r2SCAN+rVV10 gives a free-standing (110) film of 8 cation layers cut from monoclinic (P21/c) Hf0.5Zr0.5O2 (Hf and Zr in alternate planes, at -3% biaxial strain, bare) (remark: this method missed its lab check) a percent change in the distance between cation planes 7 and 8 with respect to the bulk (counting from the side with the higher vacuum level) of -14.5 %. r2SCAN+rVV10 gives an unsupported 8-cation-layer HfO2 (112) slab cleaved from the tetragonal P42/nmc phase (both surfaces with 2 × (2 F in place of one O) per 36 Å² cell each, indexed to a 3.6 Å × 3.6 Å × 5.2 Å cell) (remark: not checked against measurements; it may have no barrier to the lower form; only metastable) a percent change in the distance between cation planes 7 and 8 with respect to the bulk (counting from the side with the higher vacuum level) of -5.2 %.